Calculated properties

formula	case	theory	remark	result
hydroxylated monoclinic HfO₂ (1̄11) facet with 2.3 terminal OH and 2.3 μ-OH groups per nm²	Hf atom (in C5H5Hf; bonded to 5 C, and to 3 O of the surface) of the adsorbed product of the step O-H* + (O)2Hf(C5H5)(NMe2)* → (O)3Hf(C5H5)* + HNMe2 (earlier: HfCp(NMe2)3 binds at O-H and loses NMe2 as HNMe2, then the grafted group loses NMe2 as HNMe2 to another O-H), θ = 0.76 nm⁻²	HSE06 ΔSCF on r2SCAN+rVV10 geometries	its lab check passed, but had no case like this; the product may have lower forms; less sure for a transition metal in a compound	Hf 4f7/2 binding energy shift relative to the substrate peak -0.10 eV
amorphous SiO2 with 4.1 OH per nm²	Hf atom (in C7H11HfN; bonded to N and 5 C, and to 2 O of the surface) of the adsorbed product of the step O-H* + O-Hf(C5H5)(NMe2)2* → (O)2Hf(C5H5)(NMe2)* + HNMe2 (earlier: HfCp(NMe2)3 binds at O-H and loses NMe2 as HNMe2), coverage 0.69 per nm²	HSE06 ΔSCF on r2SCAN+rVV10 geometries	not checked against measurements; one small patch, and a learned potential made the glass; the surface is metastable, as it has a lower form; the product may have lower forms; less sure for a transition metal in a compound	binding-energy shift of the Hf 4f7/2 photoemission line relative to the Hf site bonded to 3 N and 5 C in the gas-phase HfCp(NMe2)3 precursor 2.02 eV